crystal, symmetry, system, functional, remark, result
trinickel silicide (Ni₃Si), "Fm-3m, #225", using the Fe₃Si cell parameters, DFT (LDA), -, N(E) within ~0.2 eV of E_F 0.705 states/eV per atom; mean Fermi velocity ⟨v_F⟩ 4.356 10⁵ m/s; highest spin moment of any atom 0.000 μ_B
bcc silver, -, -, AM05, -, N(E) within ~0.2 eV of E_F 0.277 states/eV per atom; mean Fermi velocity ⟨v_F⟩ 13.94 10⁵ m/s
HgIr₃V₂, "P4/mmm, #123", using the V₂Ir₃Zn cell parameters, DFT (r2SCAN), -, N(E) within ~0.2 eV of E_F 0.838 states/eV per atom
Na2CuSnCl6, R3, at 2 GPa, WC, -, N(E) within ~0.2 eV of E_F 0.213 states/eV per atom
Ga₅RuU, "P4/mmm, #123", -, DFT (r2SCAN), "not the ground state; doubtful: the run may have ended in a false, metastable or unconverged electronic or spin state", N(E) within ~0.2 eV of E_F 0.590 states/eV per atom; spin polarization near E_F 32.97 %; highest spin moment of any atom 2.139 μ_B
TaHfGe, "I4/mmm, #139", -, rSCAN, -, N(E) within ~0.2 eV of E_F 0.396 states/eV per atom
B11 AgTi, -, +1.6% axial strain in the [110] direction, hybrid DFT (HSE06), -, N(E) within ~0.2 eV of E_F 0.277 states/eV per atom; strain-induced change in total energy 0.997 meV/atom; σ_uniaxial (tensile > 0) 1.327 GPa
MoWPAs₃, "Cm, #8", -, TASK, -, N(E) within ~0.2 eV of E_F 0.258 states/eV per atom